With r2SCAN, we obtain for WTc3C2 (20-21) (No. 187) a surface energy of 3.29 J/m2. Calculations on HfS2 (0001) (No. 194) with r2SCAN+rVV10 yield a surface energy of 0.15 J/m2. With r2SCAN+rVV10, we obtain for ZnGeSb2 (010) (No. 33) a surface energy of 0.63 J/m2. With r2SCAN, we obtain for Li2VMo3N6 (11-24) (No. 182) a surface energy of 2.49 J/m2. Calculations on the (110) surface of Sc2NiCu (Pm-3m) (no spin) with r2SCAN yield a surface energy of 1.39 J/m2. Calculations on WMoS8 (20-1) (No. 7) with r2SCAN+D4 (remark: may be polar) yield a surface energy of 0.58 J/m2. With r2SCAN, we obtain for D019 Fe3Ge (11-20) a surface energy of 1.81 J/m2. Calculations on the (101) surface of Nd(CO3)2 (C2/c) with r2SCAN yield a surface energy of 0.34 J/m2. With r2SCAN, we obtain for Li2RuVO6 (010) (No. 7) a surface energy of 1.01 J/m2. Calculations on the (001) surface of BiTiOsO6 (P21) with r2SCAN (remark: may be polar) yield a surface energy of 0.85 J/m2. Calculations on Mn3TaN4 (111) (No. 215) with r2SCAN yield a surface energy of 1.60 J/m2. With r2SCAN, we obtain for Fe3CoAl4 (321) (No. 139) a surface energy of 2.23 J/m2. Calculations on the (151) surface of TiGeSi (Cmcm) with r2SCAN yield a surface energy of 1.40 J/m2. Calculations on K3BAs2 (101) (No. 136) with r2SCAN (remark: perhaps lowered by a distortion) yield a surface energy of 0.23 J/m2. With r2SCAN, we obtain for HfW4C5 (01-12) (No. 166) a surface energy of 3.06 J/m2. With r2SCAN+rVV10, we obtain for Cr3TeSe2 (100) (No. 63) a surface energy of 0.75 J/m2. With r2SCAN, we obtain for orthorhombic Mn2B (010) (No. 70) a surface energy of 2.59 J/m2. Calculations on the (311) surface of LiScSn (F-43m) with r2SCAN yield a surface energy of 0.68 J/m2. Calculations on Ag2HgZnF4 (103) (No. 121) with r2SCAN (remark: perhaps lowered by a distortion) yield a surface energy of 0.08 J/m2. With r2SCAN+rVV10, we obtain for GaGe2Sb (001) (No. 122) a surface energy of 0.82 J/m2. With r2SCAN, we obtain for the (001) surface of TiO2 (I-42d) (remark: perhaps lowered by a distortion) a surface energy of 1.08 J/m2. Experimentally, TiO2 (rutile, P42/mnm) has a mean surface energy of 2.2 J/m² (surface enthalpy). With r2SCAN+rVV10, we obtain for TiW (331) (No. 227) a surface energy of 2.91 J/m2. Calculations on GeTcO4 (011) (No. 31) with r2SCAN (remark: may be polar) yield a surface energy of 1.49 J/m2. With r2SCAN, we obtain for CuZr2N3 (10-14) (No. 166) a surface energy of 1.32 J/m2.